{"formula": "Rb2CuAuCl6", "sg": "I4/mmm, #139", "xc": "r2SCAN with spin-orbit coupling", "r2SCAN spin splitting at the valence band maximum [meV]": 0.000, "r2SCAN Rashba coefficient αR at the valence band maximum [eV Å]": 0.00, "r²SCAN spin-splitting energy ΔE at the CBM [meV]": 0.000, "Rashba coupling strength αR at the bottom of the conduction band in r2SCAN [eV Å]": 0.00, "r2SCAN VBM valley splitting [meV]": 0.000}
{"formula": "double perovskite Sr2InTaO6", "xc": "r2SCAN with spin-orbit coupling", "r2SCAN spin splitting at the valence band maximum [meV]": 0.000, "r2SCAN Rashba coefficient αR at the valence band maximum [eV Å]": 0.00, "r²SCAN spin-splitting energy ΔE at the CBM [meV]": 0.000, "Rashba coupling strength αR at the bottom of the conduction band in r2SCAN [eV Å]": 0.00, "r2SCAN VBM valley splitting [meV]": 0.000}